Formula & Space group & Theory & Remark & Maximum atomic magnetic moment μ$_{max}$ [μB] & Spontaneous magnetization [T] & Magnitude of the spin polarisation P at the Fermi energy [%] & Energy of the lowest non-ferromagnetic order relative to the ferromagnetic state [meV per magnetic atom] \\
\hline
CsLaHg2Cd2 & P-3m1 & r2SCAN meta-GGA & the magnetic order is undecided & 0.07 & 0.01 & 9 & 2 \\